Calculated properties

low-density a-InGaZnO$_4$ (5.24 g/cm³) with interstitial H, per-site values, averaged | DD-PBE0 (remark: a learned potential made the glass; not checked against measurements; leaves out levels buried in the valence band, so may be too shallow; some of its traps are shallow in r2SCAN, and may ionise in a larger cell) | filled Kohn-Sham defect level relative to the conduction band minimum (charge -1, as a hydroxyl beside two trapped electrons): -2.24 eV
H at an O vacancy site in amorphous Ga Zn oxide with Ga and Zn in the atomic ratio 1:5, average of 6 sites, each surrounded by 1 Ga + 3 Zn | DFT-HSE06 (remark: a learned potential made the glass; not checked against measurements; leaves out levels buried in the valence band; some of its traps are shallow in r2SCAN, and may ionise in a larger cell) | position of the filled Kohn-Sham defect state relative to the CBM, q = -1: -1.15 eV
interstitial H in amorphous In-Ga-Zn-O with an In:Ga:Zn atomic ratio of 1:2:1, per-site values, averaged | DFT-HSE06 (remark: a learned potential made the glass; not checked against measurements; leaves out levels buried in the valence band, so may be too shallow; some of its traps are shallow in r2SCAN, and may ionise in a larger cell) | filled Kohn-Sham defect level relative to the conduction band minimum (charge -1, as a hydroxyl beside two trapped electrons): -1.14 eV
one H substituting for O in amorphous In-Sn-Zn oxide (In:Sn:Zn = 3:1:2), per-site values, averaged | DD-PBE0 (remark: a learned potential made the glass; not checked against measurements; leaves out levels buried in the valence band, so may be too shallow; some of its traps are shallow in r2SCAN, and may ionise in a larger cell) | position of the filled Kohn-Sham defect state relative to the CBM, q = -1: -1.12 eV
oxygen vacancy in amorphous gallium–zinc oxide (Ga:Zn atomic ratio 1:1), O site with 1 Ga + 2 Zn neighbours, averaged over 4 sites | DFT-HSE06 (remark: a learned potential made the glass; probably too shallow; leaves out levels buried in the valence band) | position of the filled Kohn-Sham defect state relative to the CBM, q = 0: -2.22 eV
an O vacancy holding one H in amorphous In-Ga-Zn oxide (In:Ga:Zn = 10:1:1), mean over sites | HISS (remark: a learned potential made the glass; not checked against measurements; leaves out levels buried in the valence band, so may be too shallow; some of its traps are shallow in r2SCAN, and may ionise in a larger cell) | position of the filled Kohn-Sham defect state relative to the CBM, q = -1: -0.98 eV
interstitial H in amorphous In-Ga-Zn oxide (In:Ga:Zn = 3:1:2), mean over sites | DFT-r2SCAN (remark: a learned potential made the glass; not checked against measurements; leaves out levels buried in the valence band, so may be too shallow; some of its traps are shallow in r2SCAN, and may ionise in a larger cell) | filled Kohn-Sham defect level relative to the conduction band minimum (charge -1, as a hydroxyl beside two trapped electrons): -0.08 eV
H at an O vacancy site in amorphous In Ga oxide with In and Ga in the atomic ratio 2:1, per-site values, averaged | HISS (remark: a learned potential made the glass; not checked against measurements; leaves out levels buried in the valence band, so may be too shallow; some of its traps are shallow in r2SCAN, and may ionise in a larger cell) | position of the filled Kohn-Sham defect state relative to the CBM, q = -1: -1.17 eV